## wurtzite GaN in P63mc, F on N's site, charge +2, no free-carrier scattering, 1e20 defects/cm³, averaged over directions
PBEsol (partly with r2SCAN force constants) + T-matrix and Boltzmann transport results
remark: the same calculation in r2SCAN missed its lab check on dopants that give free carriers
lattice thermal conductivity κ_L at 300 K in the mass-only approximation for defect scattering: 224 W/(m·K)